DFT results

We ran SevenNet-l3i5+D3(BJ) (machine-learned potential) on BaSrZr2O6 [Imm2] (-2% biaxial strain in the (010) plane) and found that its energy relative to the unstrained cell is 12.93 meV/atom and its mean in-plane stress, positive in tension is -7.289 GPa.
We ran PET-OMat-S+D3(BJ) (machine-learned potential) on ScGaO3 [C2/m] (-3% uniaxial strain along [100], other dimensions held) and found that its energy relative to the unstrained cell is 7.092 meV/atom and its uniaxial stress, positive in tension is -6.524 GPa.
When NbTi5C2N2 [#5] (+1% biaxial strain in the (001) plane) is calculated with PET-OMat-S (machine-learned potential), the energy relative to the unstrained cell is 2.943 meV/atom and the mean in-plane stress, positive in tension is 3.931 GPa.
We ran r2SCAN on La3NbO7 [#63] (-3.6% biaxial strain in the (001) plane, other dimensions held) and found that its energy relative to the unstrained cell is 42.96 meV/atom and its mean in-plane stress, positive in tension is -13.55 GPa.